DFT results

At the PBE level, BaCr2NdO6 [P4/mmm, #123] shows a bulk modulus B0 of 178 GPa. According to r²SCAN+rVV10, Cu3LiO4 [C2/m, #12] has a bulk modulus B0 of 114 GPa. According to r2SCAN, Bi2Eu [I41/amd, #141] has a bulk modulus B0 of 41 GPa. At the r2SCAN level, B8N4O7Sr [C2, #5] shows a bulk modulus B0 of 82 GPa. According to r2SCAN, AlB6V2 [R-3m, #166] (no spin) has a bulk modulus B0 of 259 GPa. At the r2SCAN level, B4CeOs [Cmmm, #65] shows a bulk modulus B0 of 245 GPa. At the r²SCAN+rVV10 level, CdKP [P63/mmc, #194] shows a bulk modulus B0 of 35 GPa. At the r2SCAN level, SrTiO3 [R3m] shows a bulk modulus B0 of 157 GPa. Experimentally, SrTiO3 (perovskite, cubic, Pm-3m) has a bulk modulus of 174.1 GPa (298 K, adiabatic, from single-crystal elastic constants, ultrasonic pulse). At the r²SCAN+rVV10 level, Ba2PaP3 [C2/m] shows a bulk modulus B0 of 61 GPa. At the r2SCAN level, AuGaTi [P63/mmc, #194] shows a bulk modulus B0 of 133 GPa. According to r²SCAN+rVV10, HgSiTe4Tl2 [P4/nbm, #125] has a bulk modulus B0 of 27 GPa. At the r²SCAN+U level, Co4Cr16O39 [Pmm2] shows a bulk modulus B0 of 232 GPa. According to r²SCAN+rVV10, CdGa4SSb4 [R3m, #160] has a bulk modulus B0 of 56 GPa. At the r²SCAN+rVV10 level, Be2N2Sr [I4/mcm, #140] shows a bulk modulus B0 of 115 GPa. According to r²SCAN+rVV10, Ag2BaGeTe4 [I222, #23] has a bulk modulus B0 of 30 GPa. At the r²SCAN+rVV10 level, B4BeCSc3 [P-6, #174] shows a bulk modulus B0 of 183 GPa. According to r²SCAN+rVV10, ScOBr (scandium oxybromide) [Pmmn, #59] has a bulk modulus B0 of 39 GPa. At the r2SCAN level, B2TiW [Amm2, #38] shows a bulk modulus B0 of 295 GPa. According to r2SCAN, Si4Ti5W [P4/m, #83] has a bulk modulus B0 of 171 GPa. At the r2SCAN level, La7Se8 [Fm-3m, #225] shows a bulk modulus B0 of 60 GPa. At the PBE level, infinite-layer SrFeO2 [P4/mmm] shows a bulk modulus B0 of 103 GPa. According to r2SCAN, Bi3Cd4K [R-3m, #166] (no spin) has a bulk modulus B0 of 26 GPa. According to PBE, BNb2Si [R-3m, #166] has a bulk modulus B0 of 182 GPa. According to PBE, ordered Rb0.4Na1.6O [I4/mmm, #139] has a bulk modulus B0 of 36 GPa. At the r2SCAN level, TiAu4ZnGa2 [P4/mmm] shows a bulk modulus B0 of 134 GPa. According to r2SCAN, NbIr [P4/mmm] has a bulk modulus B0 of 276 GPa. Experimentally, it has a bulk modulus of 301 GPa (CuAu type). At the PBE level, RhTi [P4/mmm, #123] shows a bulk modulus B0 of 191 GPa. At the r2SCAN level, CuHgSc2 [Fm-3m, #225] shows a bulk modulus B0 of 93 GPa. At the r2SCAN level, Al2CN2Si [Cmc21, #36] shows a bulk modulus B0 of 214 GPa. According to PBE, B2Co2Ho [I4/mmm, #139] has a bulk modulus B0 of 146 GPa. At the r2SCAN level, Ba2Br4F2Zn [P-4m2, #115] shows a bulk modulus B0 of 23 GPa. According to r²SCAN+rVV10, Cs3Au3Sb2 [R-3m] has a bulk modulus B0 of 21 GPa.